Task: estimate the r²SCAN+rVV10 result for polar orthorhombic (Pca21) ZrO2 with Sn on 6.25% of the cation sites (clamped to the polar phase's (111) plane at +2% biaxial strain, in its own lowest orientation, one quasi-random Zr30Sn2O64 cell).
Answer: mean Bader charge of Sn 2.58 e, mean Bader charge of Zr 2.69 e and mean Bader charge of O -1.34 e